Simulation summary

ordered MgSe0.5S1.5 [Pm] | r2SCAN+D4 (remark: doubtful: it includes the strain energy of another functional's geometry) | ΔEf -1.03 eV atom⁻¹
PdO2 [P-3m1] | RPA@r2SCAN | ΔEf -0.36 eV atom⁻¹
Ba2CdGa2O6 [C2/m] | r2SCAN+D3(BJ)-ATM | ΔEf -2.16 eV atom⁻¹
ZrTaRu2 [Fm-3m] | MACE-MPA-0 (machine-learned potential) | ΔEf -0.46 eV atom⁻¹
BaBeSiO4 [Cm] | LDA | ΔEf -3.31 eV atom⁻¹
MgHgZnSe3 [P3m1] | r²SCAN | ΔEf -0.83 eV atom⁻¹
Ba2Bi2O2TeS2 [C2/m] | HSE | ΔEf -1.52 eV atom⁻¹
Cd6HfO8 [Fm-3m] | AM05 | ΔEf -1.54 eV atom⁻¹
Cs2Na3AgF6 [C2] | GGA-PBEsol | ΔEf -2.37 eV atom⁻¹
NiB [Cmcm] | WC (remark: doubtful: it includes the strain energy of another functional's geometry) | ΔEf -0.30 eV atom⁻¹ [lab value: formation enthalpy -46.4 kJ/mol (orthorhombic, 298 K)]
Rb2TeBr4 [I4/mmm] | LDA | ΔEf -1.44 eV atom⁻¹
KLiMgO2 [C2/m] | LAK (remark: doubtful: it includes the strain energy of another functional's geometry) | ΔEf -2.19 eV atom⁻¹
ordered HfPtGe0.5Sn0.5 [R3m] | GGA-PBEsol | ΔEf -0.98 eV atom⁻¹
Ba3Ca4O7 [Immm] | LDA (remark: doubtful: it includes the strain energy of another functional's geometry) | ΔEf -3.03 eV atom⁻¹
Sr2ScTaO6 [I4/m] | WC (remark: doubtful: it includes the strain energy of another functional's geometry) | ΔEf -3.29 eV atom⁻¹
LiAu5Al [P4/mmm] | LDA (remark: doubtful: it includes the strain energy of another functional's geometry) | ΔEf -0.33 eV atom⁻¹
ordered SnS0.25Se0.25Te0.5 [Pmm2] | HSE | ΔEf -0.30 eV atom⁻¹
RhCu2Al2 [P3m1] | GGA-PBEsol | ΔEf -0.36 eV atom⁻¹
MgHf2O5 [Cmcm] | MACE-MPA-0 (machine-learned potential) | ΔEf -3.48 eV atom⁻¹
ordered In0.5Ga0.25Al0.25As [P3m1] | LDA (remark: doubtful: it includes the strain energy of another functional's geometry) | ΔEf -0.26 eV atom⁻¹
KAgPbF6 [P312] | SevenNet-0 (machine-learned potential) | ΔEf -1.97 eV atom⁻¹
ordered Cs0.5Rb0.5MgCl3 [Fm-3m] | LDA | ΔEf -2.17 eV atom⁻¹
LaGa6Al [P4/mmm] | HSE | ΔEf -0.34 eV atom⁻¹
CsRhSe2 [R-3m] | PET-OMat-S (machine-learned potential) | ΔEf -0.66 eV atom⁻¹